DFT results

## CaAl2SiO6 (P21/c)
r²SCAN results
theoretical electronic band gap: 5.24 eV

## trigonal Tl3Cd2MnCl9 (P-3m1)
r2SCAN+U+rVV10 results
formation enthalpy: -1.33 eV/atom